formula	case	theory	remark	core-level N 1s binding-energy shift (relative to N bonded to C and W in gaseous W(NtBu)2(NMe2)2) [eV]
am-InGaZnO4 with a surface OH concentration of 6.9 per nm²	N atom (in C8H18N2W; bonded to C and W) of the adsorbed product of the step O-H* + O-W(NtBu)2(NMe2)* → (O)2W(NtBu)2* + HNMe2 (earlier: W(NtBu)2(NMe2)2 binds at O-H and loses NMe2 as HNMe2), surface coverage 0.86 nm⁻²	PBEsol ΔSCF on r2SCAN+rVV10 geometries	not checked against measurements; one small patch, and a learned potential made the glass; the surface is metastable, as it has a lower form; the product may have lower forms	-0.17